Compound	Symmetry	System	Functional	Remark	Result
Gd2W2O9	P21/c	-	derived from displacements and Berry phases for the dielectric response (r2SCAN+U)	-	lowest polar vibration 73 cm⁻¹
LiBaGe2	Pnma	-	DFT (r2SCAN)	-	formation energy -0.62 eV per atom
Li2B2S5	Cmcm	-	r2SCAN+rVV10	-	shear modulus 10 GPa; Young's modulus 27 GPa
(110) Lu2BC2 surface	I4/mmm	-	DFT (r2SCAN)	-	work function 2.79 eV
La2CuBi4	P-4m2	-	DFT (r2SCAN)	-	width of the hyperbolic range of photon energy 0.22 eV; chroma C* 2; lightness L* 71; redness a* 0.00; yellowness b* -2; least plasma energy over polarisations 1.77 eV
KScGe2O6	C2/c	-	r2SCAN with independent particles and HSE06's gap, where absorption reaches 1 per μm	by direct transitions alone, 0.34 eV above the indirect gap	photon energy at which absorption reaches 1 per μm 5.95 eV
Bi2SeS2	R-3m	-	strained cells' levels (r2SCAN, without spin-orbit coupling)	-	electrons' deformation potential 4.2 eV
AgCuHgSiS4	Pc	-	r2SCAN+rVV10	-	density 5.37 g/cm³; energy above competing phases 2 meV/atom; cohesive energy 3.60 eV/atom
Zn4O3S	I-42m	-	DFT (r2SCAN)	-	static dielectric constant 9.8
MgSc2O4	Cmce	-	hybrid DFT (HSE06)	-	formation energy -3.22 eV per atom
ZnSnAsP	I212121	-	DFT (r2SCAN)	-	formation energy -0.26 eV per atom
K2NiF4-type CaNdAlO4	I4mm	-	r2SCAN+rVV10	-	volume 11.6 Å³ per atom
LaZrSbO6	P312	-	G₀W₀@r2SCAN	-	calculated excess of the least direct gap over the band gap by G0W0, before the exciton 0.03 eV
MgHf2N3	Pnma	-	G₀W₀@r2SCAN	-	lifetime of electrons at 2 eV by G0W0 9.1 fs; inelastic mean free path of electrons at 2 eV by G0W0 5.6 nm; inelastic mean free path of electrons at 5 eV by G0W0 0.8 nm
Ge4Se3S	P-1	temperature: 300, mass of: S, mass: 79.0	Boltzmann equation in r2SCAN+D4, with S's mass set to 79	-	mean lattice thermal conductivity at 300 K by the Boltzmann equation in r2SCAN, with one element's mass changed 4.09 W/(m K); lattice thermal conductivity in its best direction at 300 K by the Boltzmann equation in r2SCAN, with one element's mass changed 7.60 W/(m K); lattice thermal conductivity in its worst direction at 300 K by the Boltzmann equation in r2SCAN, with one element's mass changed 1.34 W/(m K); ratio of the best direction's lattice thermal conductivity to the worst's at 300 K by the Boltzmann equation in r2SCAN, with one element's mass changed 5.69; mean lattice thermal conductivity with one isotope of each element at 300 K by the Boltzmann equation in r2SCAN, with one element's mass changed 4.24 W/(m K); mean width of the phonons, as a share of their frequency, at 300 K by the Boltzmann equation in r2SCAN, with one element's mass changed 0.90 %
(110) Ti5Si4 surface	P41212	-	DFT (r2SCAN)	-	surface energy 2.04 J/m²